DFT results

formula	space group	theory	electronic density of states near the Fermi level (within about 0.2 eV) [states/eV per atom]	average Fermi velocity [10⁵ m/s]	spin polarisation near the Fermi level [%]	largest local spin magnetic moment μ$_{spin}$ [μ_B]
FeCoPt	P3m1	r2SCAN	0.908	3.301	-65.49	3.035